Computed values

CsLiPtSe3 in P63/mmc by vdW-DF-cx => heat of formation -0.62 eV atom⁻¹
SbAsS3 in P21/c by r2SCAN+rVV10 => heat of formation -0.22 eV atom⁻¹
PbNbSe3 in Pma2 by r2SCAN meta-GGA => density 6.72 g/cm³, decomposition energy (negative if stable) 46 meV per atom, energy of cohesion 4.19 eV atom⁻¹, electronic density of states at the Fermi level N(EF) 0.38 per eV per atom
ordered Ba0.5Ca0.5TcO3 in Cmcm by r2SCAN meta-GGA => total magnetic moment per atom 0.00 μB/atom
TbFe2Si2 in I4/mmm by DFT (PBE) => volume 15.0 Å^3/atom
CuMnF4 in Pc by r2SCAN+U => maximum local magnetic moment 4.21 Bohr magnetons, saturation magnetization 0.67 T, min(E_non-FM) − EFM -39 meV per magnetic atom
Sr2OsSbO6 in P21/c by r2SCAN meta-GGA => total magnetic moment per atom 0.00 μB/atom
Mg3Cr2O6 in C2/m by r2SCAN+U => total magnetic moment per atom 0.00 μB/atom
LiTlCuFeSe3 in Pma2 by r2SCAN meta-GGA => maximum local magnetic moment 3.29 Bohr magnetons, saturation magnetization 0.00 T, min(E_non-FM) − EFM -405 meV per magnetic atom
Ce3N4 in R-3m by r2SCAN meta-GGA => density 7.36 g/cm³, decomposition energy (negative if stable) -96 meV per atom, energy of cohesion 6.02 eV atom⁻¹
Cu(OH)Cl in P21 by constrained RPA (on PBEsol's bands without spin) => cRPA Hubbard U for the frontier d bands 3.4 eV, cRPA Hund's coupling J for the frontier d bands 0.44 eV, correlation strength U/W of the frontier d bands from constrained RPA 2.47, interionic electron-transfer cost normalised to the hopping-induced spread of the orbitals 2.81
Ti2RhIrBi2 in P-4m2 by r2SCAN+D4 => total magnetic moment per atom 0.00 μB/atom
L12 niobium trialuminide by r2SCAN meta-GGA => total magnetic moment per atom 0.00 μB/atom
KLi2Bi in R-3m by r2SCAN meta-GGA => total magnetic moment per atom 0.00 μB/atom
ScCrCoB6 in Pmma by DFT (PBE) => density 4.92 g/cm³, decomposition energy (negative if stable) 22 meV per atom, energy of cohesion 6.20 eV atom⁻¹, electronic density of states at the Fermi level N(EF) 0.33 per eV per atom
Ti2Ta3SiC4 in P63/mmc by DFT (PBE) => volume 12.0 Å^3/atom